Simulation summary

When Y3Cu8Zn [R3m] is calculated with r²SCAN, the yttrium 4d occupation number per atom is 2.5, the occupied Y 4d band center relative to the Fermi level is -2.45 eV, the copper 3d occupation number per atom is 9.7, the occupied Cu 3d band center relative to the Fermi level is -3.24 eV, the zinc 3d occupation number per atom is 10 and the occupied Zn 3d band center relative to the Fermi level is -7.40 eV.
When Ba2Pt5Cu5 [Pmmm] is calculated with r²SCAN, the barium 5p occupation number per atom is 6.0, the occupied Ba 5p band center relative to the Fermi level is -13.02 eV, the platinum 5d occupation number per atom is 9.2, the occupied Pt 5d band center relative to the Fermi level is -2.91 eV, the copper 3d occupation number per atom is 9.8 and the occupied Cu 3d band center relative to the Fermi level is -2.58 eV.
When LaRhPtSn2 [P4/nmm, No. 129] is calculated with r²SCAN, the lanthanum 5d occupation number per atom is 2.0, the occupied La 5d band center relative to the Fermi level is -2.51 eV, the lanthanum 4f occupation number per atom is 0.2, the occupied La 4f band center relative to the Fermi level is -1.88 eV, the rhodium 4d occupation number per atom is 8.4 and the occupied Rh 4d band center relative to the Fermi level is -2.54 eV.
We ran r2SCAN+U on Cu9Ti2O6(B2O5)2(BO3)2 [P-1, No. 2] and found that its copper 3d occupation number per atom is 9.2, its VBM-referenced center of mass of the occupied Cu 3d partial DOS is -3.29 eV, its titanium 3d occupation number per atom is 1.9, its VBM-referenced center of mass of the occupied Ti 3d partial DOS is -3.56 eV, its boron 2p occupation number per atom is 1.1 and its VBM-referenced center of mass of the occupied B 2p partial DOS is -5.12 eV.
When Sc8Co2Al [C2/m, No. 12] is calculated with r²SCAN, the scandium 3d occupation number per atom is 1.9, the occupied Sc 3d band center relative to the Fermi level is -1.36 eV, the cobalt 3d occupation number per atom is 7.9, the occupied Co 3d band center relative to the Fermi level is -1.93 eV, the aluminum 3p occupation number per atom is 3.0 and the occupied Al 3p band center relative to the Fermi level is -1.76 eV.
We ran r²SCAN on Mn3Fe [Immm, No. 71] and found that its manganese 3d occupation number per atom is 5.7, its occupied Mn 3d band center relative to the Fermi level is -2.95 eV, its iron 3d occupation number per atom is 7.0 and its occupied Fe 3d band center relative to the Fermi level is -1.64 eV.
We ran r²SCAN on HoNiGa4 [Cmcm, No. 63] and found that its gallium 4p occupation number per atom is 2.1 and its occupied Ga 4p band center relative to the Fermi level is -3.85 eV.
We ran r2SCAN+rVV10 on Tl3InPu2Te6 [C2/m, No. 12] and found that its thallium 6s occupation number per atom is 1.9, its VBM-referenced center of mass of the occupied Tl 6s partial DOS is -4.91 eV, its thallium 6p occupation number per atom is 1.1, its indium 5s occupation number per atom is 1.1, its VBM-referenced center of mass of the occupied In 5s partial DOS is -5.80 eV and its indium 5p occupation number per atom is 1.7.
When Hf4GeC3 [P6_3/mmc, No. 194] is calculated with r²SCAN, the hafnium 5d occupation number per atom is 2.9, the germanium 4s occupation number per atom is 1.4, the occupied Ge 4s band center relative to the Fermi level is -8.91 eV, the germanium 4p occupation number per atom is 2.9, the occupied Ge 4p band center relative to the Fermi level is -3.08 eV and the carbon 2p occupation number per atom is 3.3.
When CaNi5 [P6/mmm, No. 191] is calculated with r²SCAN, the nickel 3d occupation number per atom is 8.9 and the occupied Ni 3d band center relative to the Fermi level is -1.91 eV.
We ran r²SCAN on ordered Ba1.5Sr0.5PaN3 [C2/m, No. 12] and found that its barium 5p occupation number per atom is 5.9, its VBM-referenced center of mass of the occupied Ba 5p partial DOS is -13.06 eV, its protactinium 6d occupation number per atom is 2.1, its VBM-referenced center of mass of the occupied Pa 6d partial DOS is -2.55 eV, its protactinium 5f occupation number per atom is 1.6 and its VBM-referenced center of mass of the occupied Pa 5f partial DOS is -1.46 eV.
We ran r²SCAN on YbSn3 [Pm-3m] and found that its ytterbium 5d occupation number per atom is 2.2, its occupied Yb 5d band center relative to the Fermi level is -4.10 eV, its ytterbium 4f occupation number per atom is 13.8, its occupied Yb 4f band center relative to the Fermi level is -0.62 eV, its tin 5s occupation number per atom is 1.4 and its occupied Sn 5s band center relative to the Fermi level is -7.05 eV.